DFT results

Calculations on thallium bismuth telluride (TlBiTe₂) in R3m, #160 with PET-OMat-S (machine-learned potential) yield an atomic volume of 36.8 Å^3/atom.